Calculated properties

[DFT (PBEsol)] Hf2SiGe (space group Pmmm, #47): calculated bandgap energy = 0.00 eV
[hybrid DFT (HSE06)] GaAlSb2 (space group R3m, #160), (11-20) face, 4.4 Å film: EA = 3.58 eV